Calculated properties

According to HSE06 hybrid DFT, Y4RuCo (space group I422) (remark: without LO-TO splitting) has a highest phonon wavenumber at q = 0 (without LO–TO splitting) of 186 cm^-1. At the GAM level, tetragonal Ba4BiTe2Br (space group I4/mmm) shows an elastic-constant Debye temperature TD of 153.4 K. At the PET-OMat-S (machine-learned potential) level, orthorhombic Zr-Nb-Ir compound Zr2NbIr2 (space group Immm) (remark: without LO-TO splitting) shows a highest phonon wavenumber at q = 0 (without LO–TO splitting) of 227 cm^-1. According to B1WC, orthorhombic Hf2TiRu3Fe3Ge3 (space group Imm2) has a computed bandgap of 1.12 eV. At the DFT (PBEsol) level, triclinic NaHgBiBr3Cl3 (space group P1) shows a V/N of 32.4 Å3/atom. According to DFT-LDA, Y3Cu2 (space group Cmmm) (remark: doubtful: it includes the strain energy of another functional's geometry) has an E_f of -0.13 eV atom⁻¹. According to HSE06 hybrid DFT, tetragonal Ti-Rh-Pt compound Ti2RhPt (space group P4/mmm) has a V/N of 14.9 Å3/atom. At the DFT (PBEsol) level, Cd4SSe2Te (space group P-4m2) (remark: without LO-TO splitting) shows a highest phonon wavenumber at q = 0 (without LO–TO splitting) of 248 cm^-1. According to r2SCAN+rVV10, MoSeTe (space group P63mc) (remark: without LO-TO splitting) has a highest phonon wavenumber at q = 0 (without LO–TO splitting) of 289 cm^-1. According to HISS, K4SeSO6 (space group P3m1) has a computed min. direct gap of 6.507 eV. At the DFT (PBEsol) level, orthorhombic strontium tin selenide (Sr3SnSe4) (space group Cmmm) shows a bulk modulus B0 of 48 GPa. According to optB88-vdW, cubic Au-Cd compound Au3Cd (space group Pm-3m) has an electronic density of states near the Fermi level (within about 0.2 eV) of 0.321 states/eV per atom. According to PET-OMat-S (machine-learned potential), tetragonal cadmium tin telluride (Cd3SnTe4) (space group I-42m) has a V/N of 39.0 Å3/atom. According to r2SCAN meta-GGA, trigonal BaSr2CoSi2O8 (space group P-3m1) (remark: without LO-TO splitting) has a highest phonon wavenumber at q = 0 (without LO–TO splitting) of 1015 cm^-1. According to HSE06 hybrid DFT, tetragonal Sr-Mg-Sn-Al compound SrMgSn2Al (space group I-4m2) (remark: doubtful: it includes the strain energy of another functional's geometry) has an E_f of -0.34 eV atom⁻¹. At the DFT (PBEsol) level, orthorhombic Y4P3Sb (space group Cmmm) (on the lattice of Y4As3Sb) (remark: without LO-TO splitting) shows a highest phonon wavenumber at q = 0 (without LO–TO splitting) of 274 cm^-1.